First-principles data

Within HSE06, As_O in rhombohedral ZnInGaO₄ (indium gallium zinc oxide) (R3m) (substitutional site 3a, first coordination shell 1 × Ga and 3 × Zn, average site-to-neighbour distance 1.98 Å) (remark: the host's gap may be too narrow; not checked against measurements) is found to have a (0/−1) CTL above the VBM of 2.52 eV and a (0/−1) CTL below the CBM of 0.52 eV.
Within HSE06 ΔSCF on r2SCAN+rVV10 geometries, a surface O atom (bonded to 3 Hf, and to Hf of the adsorbate; 0.5 Å below the adsorbate-free surface's top heavy atom; one of 2 alike) beside the adsorbed product of the step Hf(NMe2)4 → Hf(NMe2)3* + NMe2* on pristine (-111) facet of m-HfO₂ (at a coverage of 0.76/nm²) (remark: its lab check passed, but had no case like this; the product may have lower forms) is found to have an O 1s binding energy (referenced to the vacuum level of the adsorbate-free surface, calibrated to one measured line) of 535.49 eV and an O 1s binding energy shift relative to the substrate peak of 0.00 eV.
the reaction HCl* + O* → OH* + Cl* on Al-terminated Al3Ti(110) was studied in r2SCAN+rVV10//rev-vdW-DF2 (remark: the same calculation in rev-vdW-DF2 missed its lab check; a lower minimum lies just before the saddle; no saddle was found on the path; the top lies below the separated reactants or products), where its maximum energy along the proposed reaction path, relative to the separately adsorbed reactants equals -0.13 eV.
Within r2SCAN, Co_Ge in germanium-I (most favourable atomic arrangement for each defect charge) is found to have a relaxation volume for q = -1, E_F at the VBM of -5.8 Å3, a relaxation volume for q = -1, E_F at the CBM of -13.3 Å3, a dE_f/dε_∥ ((001) biaxial strain, tension positive, charge state -1, E_F = E_VBM) of 34 meV/%, a dE_f/dε for uniaxial stress ∥ [110] (ε > 0 in tension, q = -1, E_F = E_VBM, min. over orientations) of 17 meV/% and a strain coefficient of the formation energy (tension positive) for uniaxial loading along [110] with free lateral relaxation, most positive over orientations, charge -1, Fermi level at E_V of 17 meV/%.
Within scalar-relativistic MP2, a neutral C atom interacting with a neutral Bi atom in vacuum (lowest-lying state found, measured from the free-atom dissociation limit) (remark: not checked against measurements) is found to have an energy relative to the separated atoms at R = 0.3 Å of 3238.1 eV, an energy relative to the separated atoms at R = 0.35 Å of 2197.0 eV, an energy relative to the separated atoms at R = 0.4 Å of 1546.6 eV, an energy relative to the separated atoms at R = 0.45 Å of 1122.4 eV, an energy relative to the separated atoms at R = 0.5 Å of 831.4 eV and an energy relative to the separated atoms at R = 0.6 Å of 472.2 eV.
a Si dangling bond (backed by two N and one O) with Sb in place of the Si near the interface of SiO2 on Si3N4 (d_int = 0.7 Å (in a-Si₃N₄, from interface #2)) was studied in HSE06 (remark: one site in one model; this method missed its lab check), where its (0/-1) charge transition level above the VBM of amorphous Si₃N₄ equals 3.05 eV.
Within LAK + Landauer transport, Al_Sc substitution at the Σ5 (210)[001] STGB in Cu3Au-type Al₃Sc (boundary loaded with 2.68 solute atoms per nm²) (remark: the same calculation in r2SCAN missed its lab check on pure metals' clean boundaries; may not be converged) is found to have a solute-induced increase in specific grain boundary resistance of 0.5 fΩ m², a specific resistance of 2.06 fΩ m², a mean reflection coefficient for electrons of 54.2 % and a ballistic Landauer conductance per unit area of 0.2629 ×10¹⁵ S/m².
Within r2SCAN+rVV10, cerium-doped Hf₀.₅Zr₀.₅O₂, antipolar orthorhombic phase (Pbca), dopant concentration 6.25% of cation sites (Hf₁₅Zr₁₅Ce₂O₆₄ SQS supercell, one configuration, matched to the polar phase's (111) plane at +1% biaxial strain, own lowest-energy orientation) is found to have an ECN of Ce of 6.8, a mean Ce bond length of 2.274 angstrom, an ECN of Hf of 6.9, a mean Hf bond length of 2.146 angstrom, an ECN of Zr of 6.8 and a mean Zr bond length of 2.159 angstrom.
zinc blende AlN doped with 25% La on the cation sites (unstressed, disorder represented by a single Al₃₆La₁₂N₄₈ quasirandom cell) was studied in LDA (remark: not checked against measurements), where its energy difference from the wurtzite phase, E − E_wurtzite equals -81.0 meV per formula unit.
Within ωB97M-V/SMD//B3LYP-D4 with 12 explicit outer waters, the aqueous [NbO(OH)(H₂O)₄]²⁺ ion (octahedral, spin multiplicity 1) is found to have a mean total intrinsic atomic orbital (IAO) charge of the outer-shell waters of 0.82 e.
Within CCSD(T)//ωB97X-D3(BJ), gaseous TiFCl2 (name: dichlorofluorotitanium) (remark: a large triples correction) is found to have a vertical ionization energy of 9.33 eV.
Tetrakis(dimethylamido)hafnium adsorbed on amorphous SiO₂ with a methylated surface, used as a model of SiOCH, having 2.8 Si-CH₃ and 1.4 OH per square nanometer (supercell area of 1.45 nm²) was studied in transition-state theory on optB88-vdW//r2SCAN+rVV10 (remark: not checked against measurements; one patch of a glass that a learned potential made; the slab may have a lower form), where its Arrhenius activation energy of molecular desorption at 250 °C equals 1.21 eV, its common logarithm of k_des in s⁻¹ for the molecularly adsorbed species leaving intact at 150 °C equals 7.8, its common logarithm of k_des in s⁻¹ for the molecularly adsorbed species leaving intact at 250 °C equals 10.5 and its common logarithm of k_des in s⁻¹ for the molecularly adsorbed species leaving intact at 350 °C equals 12.4.